Relaxed structures from a DFT study of Ta substituting for Cu at the Σ5 (210)[001] symmetric tilt grain boundary in fcc Cu; one Ta atom per 0.14 nm² of boundary, pulled along its normal at 0 K with the lateral lattice held, 30-site bicrystal 3.6 Å across at its narrowest with boundaries 12 Å apart

They can include metastable forms, forms that only their symmetry keeps from distorting, and reference structures, such as a clean host or a free molecule. Many lattices were held, and may come from another functional. Learned potentials proposed many of the starting structures, and made any amorphous part.

A periodic cell (28 Cu and 2 Ta atoms), relaxed in RPBE with the lattice held, which leaves a tensile stress of 10.2 GPa along z:
30
Lattice="3.6801 0 0 -1.84 4.1144 0 0 0 27.6931" pbc="T T T"
Ta -0.925 3.972 -0.002
Cu 0.915 2.338 1.252
Cu 2.753 0.705 2.02
Cu -0.925 3.226 2.919
Cu 0.916 1.585 3.843
Cu 0.916 4.062 4.726
Cu -0.923 2.435 5.596
Cu 0.916 0.805 6.47
Cu 0.916 3.289 7.373
Cu 2.755 1.658 8.246
Cu 0.916 0.031 9.116
Cu 0.916 2.508 10.001
Cu 2.757 0.866 10.925
Cu -0.922 3.388 11.823
Cu 0.917 1.755 12.591
Ta 2.757 0.12 13.845
Cu 0.917 1.755 15.098
Cu -0.921 3.388 15.867
Cu 2.757 0.865 16.764
Cu 0.917 2.507 17.69
Cu 0.916 0.031 18.573
Cu 2.755 1.657 19.444
Cu 0.916 3.288 20.318
Cu 0.917 0.805 21.22
Cu -0.923 2.435 22.093
Cu 0.916 4.061 22.965
Cu 0.915 1.586 23.847
Cu -0.924 3.226 24.773
Cu 2.753 0.705 25.669
Cu 0.915 2.337 26.438

A periodic cell (28 Cu and 2 Ta atoms), relaxed in RPBE with the lattice held, which leaves a tensile stress of 12.9 GPa along z:
30
Lattice="3.6801 0 0 -1.84 4.1144 0 0 0 28.4553" pbc="T T T"
Cu 0.909 2.352 1.263
Cu 2.748 0.712 2.055
Cu -0.93 3.233 2.983
Cu 0.911 1.594 3.932
Cu 0.911 4.069 4.848
Cu -0.928 2.44 5.742
Cu 0.912 0.812 6.646
Cu 0.911 3.294 7.57
Cu 2.751 1.665 8.474
Cu 0.912 0.036 9.368
Cu 0.912 2.511 10.283
Cu 2.754 0.872 11.233
Cu -0.924 3.392 12.161
Cu 0.915 1.754 12.953
Ta 2.755 0.112 14.222
Cu 0.918 1.752 15.491
Cu -0.921 3.391 16.284
Cu 2.757 0.871 17.21
Cu 0.916 2.51 18.161
Cu 0.916 0.035 19.076
Cu 2.754 1.663 19.97
Cu 0.915 3.292 20.874
Cu 0.915 0.81 21.798
Cu -0.924 2.438 22.702
Cu 0.914 4.067 23.596
Cu 0.914 1.592 24.51
Cu -0.928 3.232 25.46
Cu 2.749 0.712 26.387
Cu 0.91 2.351 27.18
Ta -0.929 3.992 28.449

A periodic cell (28 Cu and 2 Ta atoms), relaxed in RPBE with the lattice held, which leaves a tensile stress of 14.8 GPa along z:
30
Lattice="3.6801 0 0 -1.84 4.1144 0 0 0 29.2175" pbc="T T T"
Cu 0.907 2.378 1.276
Cu 2.746 0.732 2.085
Cu -0.932 3.25 3.045
Cu 0.908 1.607 4.025
Cu 0.908 4.076 4.972
Cu -0.931 2.442 5.891
Cu 0.908 0.812 6.825
Cu 0.908 3.289 7.771
Cu 2.747 1.658 8.706
Cu 0.908 0.024 9.626
Cu 0.908 2.494 10.571
Cu 2.749 0.851 11.549
Cu -0.928 3.369 12.51
Cu 0.911 1.722 13.32
Ta 2.75 0.077 14.602
Cu 0.912 1.721 15.885
Cu -0.927 3.367 16.695
Cu 2.75 0.849 17.655
Cu 0.91 2.492 18.633
Cu 0.91 0.022 19.579
Cu 2.749 1.656 20.499
Cu 0.91 3.287 21.433
Cu 0.91 0.809 22.378
Cu -0.929 2.441 23.314
Cu 0.91 4.076 24.233
Cu 0.91 1.605 25.18
Cu -0.931 3.248 26.157
Cu 2.747 0.731 27.118
Cu 0.908 2.377 27.928
Ta -0.931 4.021 29.211

A periodic cell (28 Cu and 2 Ta atoms), relaxed in RPBE with the lattice held, which leaves a tensile stress of 16.1 GPa along z:
30
Lattice="3.6801 0 0 -1.84 4.1144 0 0 0 29.9797" pbc="T T T"
Cu 0.914 2.433 1.287
Cu 2.754 0.778 2.109
Cu -0.924 3.289 3.105
Cu 0.917 1.638 4.116
Cu 0.916 4.099 5.094
Cu -0.923 2.456 6.039
Cu 0.916 0.819 7.008
Cu 0.916 3.29 7.97
Cu 2.756 1.652 8.94
Cu 0.917 0.008 9.886
Cu 0.916 2.471 10.862
Cu 2.757 0.821 11.87
Cu -0.92 3.332 12.866
Cu 0.919 1.679 13.688
Ta 2.757 0.032 14.982
Cu 0.92 1.68 16.276
Cu -0.92 3.334 17.098
Cu 2.758 0.823 18.094
Cu 0.917 2.473 19.103
Cu 0.917 0.011 20.078
Cu 2.757 1.653 21.023
Cu 0.918 3.291 21.992
Cu 0.917 0.821 22.954
Cu -0.923 2.458 23.924
Cu 0.918 4.101 24.87
Cu 0.918 1.64 25.849
Cu -0.924 3.291 26.862
Cu 2.754 0.78 27.857
Cu 0.914 2.434 28.679
Ta -0.924 4.08 29.972

A periodic cell (28 Cu and 2 Ta atoms), relaxed in RPBE with the lattice held, which leaves a tensile stress of 16.7 GPa along z:
30
Lattice="3.6801 0 0 -1.84 4.1144 0 0 0 30.7419" pbc="T T T"
Cu 0.909 2.494 1.294
Cu 2.748 0.834 2.122
Cu -0.93 3.337 3.15
Cu 0.913 1.676 4.203
Cu 2.752 0.011 5.212
Cu -0.928 2.473 6.184
Cu 0.911 0.826 7.189
Cu 0.912 3.289 8.164
Cu 2.752 1.642 9.167
Cu -0.928 4.104 10.134
Cu 0.913 2.442 11.142
Cu 2.753 0.779 12.199
Cu -0.925 3.281 13.226
Cu 0.915 1.62 14.055
Ta 0.914 4.086 15.357
Cu 0.915 1.62 16.659
Cu -0.926 3.281 17.488
Cu 2.751 0.779 18.517
Cu 0.91 2.44 19.576
Cu -0.929 4.103 20.585
Cu 2.751 1.64 21.549
Cu 0.912 3.285 22.55
Cu 0.911 0.822 23.527
Cu -0.929 2.469 24.531
Cu 2.751 0.008 25.503
Cu 0.91 1.672 26.511
Cu -0.929 3.334 27.571
Cu 2.749 0.832 28.602
Cu 0.908 2.493 29.43
Ta 0.909 0.027 30.734

A periodic cell (28 Cu and 2 Ta atoms), relaxed in RPBE with the lattice held, which leaves a tensile stress of 17.0 GPa along z:
30
Lattice="3.6801 0 0 -1.84 4.1144 0 0 0 31.5041" pbc="T T T"
Cu 0.909 2.56 1.292
Cu 2.751 0.89 2.124
Cu -0.93 3.386 3.183
Cu 0.91 1.715 4.295
Cu 2.751 0.036 5.343
Cu -0.93 2.488 6.334
Cu 0.907 0.829 7.374
Cu 0.911 3.287 8.367
Cu 2.751 1.631 9.404
Cu -0.93 4.084 10.392
Cu 0.908 2.41 11.43
Cu 2.749 0.737 12.547
Cu -0.929 3.232 13.604
Cu 0.912 1.564 14.432
Ta 0.911 4.03 15.739
Cu 0.912 1.563 17.046
Cu -0.929 3.232 17.878
Cu 2.75 0.738 18.932
Cu 0.912 2.41 20.044
Cu -0.927 4.084 21.081
Cu 2.753 1.632 22.071
Cu 0.913 3.289 23.113
Cu 0.912 0.833 24.108
Cu -0.928 2.49 25.148
Cu 2.753 0.038 26.137
Cu 0.911 1.712 27.179
Cu -0.929 3.386 28.293
Cu 2.75 0.891 29.351
Cu 0.91 2.56 30.182
Ta 0.911 0.094 31.49

A periodic cell (28 Cu and 2 Ta atoms), relaxed in RPBE with the lattice held, which leaves a tensile stress of 17.1 GPa along z:
30
Lattice="3.6801 0 0 -1.84 4.1144 0 0 0 31.8852" pbc="T T T"
Cu 0.905 2.596 1.298
Cu 2.746 0.924 2.123
Cu -0.931 3.415 3.194
Cu 0.909 1.734 4.353
Cu 2.747 0.052 5.42
Cu -0.932 2.497 6.416
Cu 0.906 0.838 7.456
Cu 0.909 3.293 8.456
Cu 2.749 1.634 9.499
Cu -0.934 4.08 10.493
Cu 0.905 2.397 11.562
Cu 2.744 0.718 12.721
Cu -0.936 3.211 13.789
Cu 0.906 1.539 14.616
Ta 0.905 4.005 15.923
Cu 0.907 1.539 17.233
Cu -0.935 3.21 18.059
Cu 2.745 0.717 19.127
Cu 0.904 2.399 20.286
Cu -0.934 4.082 21.35
Cu 2.746 1.636 22.345
Cu 0.906 3.293 23.387
Cu 0.904 0.837 24.387
Cu -0.937 2.497 25.427
Cu 2.744 0.051 26.424
Cu 0.905 1.734 27.498
Cu -0.933 3.415 28.665
Cu 2.746 0.925 29.737
Cu 0.905 2.597 30.565
Ta 0.905 0.129 31.873

A periodic cell (28 Cu and 2 Ta atoms), relaxed in RPBE with the lattice held, which leaves a tensile stress of 17.1 GPa along z:
30
Lattice="3.6801 0 0 -1.84 4.1144 0 0 0 32.0757" pbc="T T T"
Ta 0.904 0.137 0.018
Cu 0.905 2.606 1.326
Cu 2.746 0.934 2.147
Cu -0.933 3.424 3.216
Cu 0.907 1.739 4.401
Cu 2.746 0.052 5.487
Cu -0.935 2.496 6.479
Cu 0.905 0.836 7.515
Cu 0.908 3.293 8.511
Cu 2.749 1.633 9.549
Cu -0.932 4.079 10.539
Cu 0.908 2.394 11.612
Cu 2.749 0.71 12.786
Cu -0.931 3.2 13.858
Cu 0.91 1.528 14.681
Ta 0.91 3.994 15.99
Cu 0.912 1.526 17.299
Cu -0.929 3.198 18.121
Cu 2.749 0.708 19.195
Cu 0.907 2.394 20.41
Cu -0.933 4.081 21.505
Cu 2.749 1.636 22.498
Cu 0.909 3.294 23.534
Cu 0.907 0.834 24.528
Cu -0.933 2.492 25.567
Cu 2.747 0.049 26.561
Cu 0.908 1.736 27.656
Cu -0.932 3.425 28.888
Cu 2.745 0.935 29.965
Cu 0.905 2.608 30.786
